First-principles data

ωB97X-D3(BJ) gives gaseous GeMe3F⁺ (doublet, cation of: fluorotrimethylgermane) a maximum Hirshfeld spin on an individual methyl ligand of 0.68 and a Hirshfeld spin population ρ_spin(F) of 0.04.
LC-ωPBE-D3(BJ)/SMD//B3LYP-D4 with no outer waters gives the aqueous-phase ligand exchange between [Si(OH)4] and C7H6O3 yielding [Si(C7H5O3)(OH)3] + H2O (ligand, in any protonation state: salicylate) (remark: not checked against measurements, and ωB97M-V/SMD's mean absolute error on binding constants is 8.1 log units) a log K at 25 °C of -3.1.